DFT-r2SCAN run on Tl2SeO4 in Pnma finished: Tl 6s orbital occupancy per atom = 1.9, occupied Tl 6s band center relative to the valence band maximum = -2.38 eV, Tl 6p orbital occupancy per atom = 0.5, occupied Tl 6p band center relative to the valence band maximum = -3.00 eV, Se 4p orbital occupancy per atom = 1.4, occupied Se 4p band center relative to the valence band maximum = -5.48 eV
r²SCAN shifted to the HSE06 gap run on Ba2CuScO4 in P4/mmm finished: refractive index extrapolated to infinite wavelength = 2.03, electronic contribution to the dielectric constant = 4.13, refractive index at a wavelength of 589 nm = 2.10, optical anisotropy Δn in the long-wavelength limit = 0.010, birefringence value (Δn) at λ = 589 nm = 0.016, Abbe value = 21